First-principles data

formula; space group; case; functional; remark; result
hydroxylated monoclinic HfO2(-111), with 2.3 terminal OH and 2.3 bridging OH per nm²; -; reaction O-H* + ZrI4 → O-ZrI3* + HI (first ligand exchange), 1.31 nm² cell; RPBE//r2SCAN+rVV10; "r2SCAN+rVV10 missed its lab check on barriers; other bonds change too"; "Ea from the initial state of the path 0.81 eV; ETS relative to the separated reactants 0.67 eV; activation energy of the back reaction from an intermediate 0.94 eV; overall barrier for reaction and desorption, taken as the largest uphill energy difference from any earlier to any later state 0.81 eV"
H2PO4⁻-induced splitting of the Si–N bond of the water-solvated silicon nitride cluster Si(NHSiH3)F2-NHSiH3; -; associative pathway, 3 additional explicit waters, etchant concentration 1 mol/L; r2SCAN-D4/SMD//B3LYP-D4; this method missed its lab check; Gibbs free energy change from the separated reactants to the product complex at 25 °C -42.8 kJ/mol
O vacancy with added 2 F near the interface of SiO2 on Si0.5Ge0.5(001) strained to Si; -; 0.3 angstroms inside the Si0.5Ge0.5 from interface 1; HSE06 hybrid DFT; "one site in one model; not checked against measurements"; "passivation energy gain relative to 2 free F atoms (positive = bound), for charge 0 both with and without the added atoms 9.53 eV; E_bind (positive = bound) referenced to 2 F atoms in vacuum, EF = EV of Si0.5Ge0.5 9.53 eV; energy to remove 2 F atoms to the free-atom limit, Fermi level at the Si0.5Ge0.5 midgap 9.53 eV; binding energy relative to 2 free F atoms (positive if bound), Fermi level at the CBM of Si0.5Ge0.5 9.53 eV"
third transition state in the aqueous cleavage of the Si-O bond of Si(OH)2-O in the ring Si(OH)2O(SiH2O)4 (a cluster model of SiO2) by two HF; -; "3 further explicit waters, etchant at 1 mol/L, its parts already together, associative path; at this point: Si-O breaks"; B3LYP-D4/C-PCM; a structure keeps a stray imaginary mode; "r(Si–O_leaving) 2.206 Å; absolute value of the imaginary frequency 114 cm-1"
amorphous multicomponent oxide with In, Ga and Zn cations in a mole ratio of 2:3:1; -; "O atom (bonded to 2 In and 2 Ga; 3.19 Å from the defect) at an O vacancy (charge +2; the missing O was bonded to 2 In and 1 Ga; nearest metals In at 2.1 Å, In at 2.4 Å, Ga at 2.8 Å, Ga at 3.1 Å and Zn at 3.3 Å)"; r2SCAN meta-GGA; "not checked against measurements; a learned potential made the glass; includes a lasting rearrangement of the glass; without the cell's charged background, about 0.2 eV higher per unit of positive charge; with the core hole its sign may differ"; "initial-state O 1s core-level shift (CLS) from the mean O binding energy in the defect-free film 0.96 eV; O 1s binding energy shift without final-state effects, relative to the same atom in the absence of the defect 0.19 eV"
H in place of one Si atom in the top plane of the Si-terminated MnP-type RhSi(011) surface; -; axes b < a < c, H sits at the side of the vacancy, whose formation is included; BEEF-vdW on rescaled rev-vdW-DF2 geometries; the same calculation in rev-vdW-DF2 missed its lab check on pure metals; "ΔE_sub for H replacing Si, gas-phase ½ H2 and solid Si references 1.57 eV; solute segregation energy (zero at the corresponding site 4.2 Å deep, negative where this site is more stable) -1.00 eV"
amorphous In-Ga oxide (In:Ga = 2:1); -; "In atom (neighbours O at 2.08, 2.09, 2.14 and 2.19 Å; H at 1.83 Å; nearest metal In at 3.29 Å; 1.83 Å from the defect) at two interstitial H from a split H2 (charge 0; as one H on metal and a hydroxyl; the metals nearest to either H are In at 1.8 Å, Ga at 2.6 Å, In at 2.7 Å, In at 2.7 Å and In at 2.8 Å)"; HSE06 on r2SCAN geometries; "such values missed their lab check, which had only other elements; a learned potential made the glass"; "¹¹⁵In quadrupolar coupling constant C_Q 259 MHz; asymmetry parameter η of the electric field gradient tensor 0.45"
GaN; -; F-Sn pair (F_i–Sn_Ga), q = +1, point group C1; RPBE at r2SCAN's lattice; -; shortest F–Ga bond length at the defect 1.926 Å
tungstenite (WS2); #194; Ti incorporated on the W sublattice (Ti_W), total magnetic moment 1 μB for q = -1 and 0 μB for q = -2; HISS; "an unsure charge correction; such values missed their lab check"; "relaxation energy in charge state -1, from the equilibrium geometry of charge state -2 0.03 eV; dimensionless Huang–Rhys coupling constant S for the defect relaxing in charge state -1 from its charge -2 geometry 1.2; effective mode energy in charge state -1, one-dimensional -1/-2 configuration coordinate 21 meV; relaxation energy in charge state -2, from the equilibrium geometry of charge state -1 0.03 eV; dimensionless Huang–Rhys coupling constant S for the defect relaxing in charge state -2 from its charge -1 geometry 1.3; effective mode energy in charge state -2, one-dimensional -1/-2 configuration coordinate 22 meV"
a-In-Zn-O (cation ratio In:Zn = 5:1); -; "O atom (bonded to 3 In and 1 Zn; 2.71 Å from the defect) at an O vacancy with one H 3.7 Å away (charge -1; as H on metal; the missing O was bonded to 3 In; the metals nearest to the vacant site are In at 1.9 Å, In at 2.0 Å, In at 2.4 Å, In at 2.7 Å and Zn at 4.0 Å)"; HSE06 on r2SCAN geometries; "such values missed their lab check; a learned potential made the glass; the structure isn't a minimum in HSE06; it may ionize in a larger cell; metals trap two of the electrons, and in HSE06 such forms are almost never as stable as charge +1"; C_Q(¹⁷O) 3.88 MHz
the aqueous cleavage of the Si-N bond of SiF3-NHSiH3 (a cluster model of silicon nitride) by water; -; no further explicit waters, etchant at 1 mol/L, associative path; LC-ωPBE-D3(BJ)/SMD//B3LYP-D4; "this method missed its lab check; the change with temperature is unreliable; ωB97M-V's Si-N barriers are far below those from measured etch rates"; "base-10 logarithm of the per-bond Eyring rate (s⁻¹) in neat water at 80 °C -3.0; base-10 logarithm of the per-bond Eyring rate (s⁻¹) in neat water at 160 °C -0.9"
layered hexagonal phase of ZnO with a calcium cation fraction of 8.33%, constrained to stay flat; -; epitaxially strained to the (0001) plane of the wurtzite phase at -1% biaxial strain, single Zn44Ca4O48 SQS; HSE06 on r2SCAN+rVV10 geometries; not checked against measurements; "valence band maximum relative to that of the wurtzite film, aligned at the anions 0.04 eV; conduction band offset (this phase's CBM minus the wurtzite film's, aligned on the anions) 0.41 eV"